DFT results

C28H24N6 (P-1) / r²SCAN+rVV10 / number of electrons in occupied 2p states per C atom 2.8 / DOS-weighted average of E − E_VBM over occupied C 2p states -4.97 eV / number of electrons in occupied 1s states per H atom 0.7 / DOS-weighted average of E − E_VBM over occupied H 1s states -5.66 eV / number of electrons in occupied 2p states per N atom 3.5 / DOS-weighted average of E − E_VBM over occupied N 2p states -4.18 eV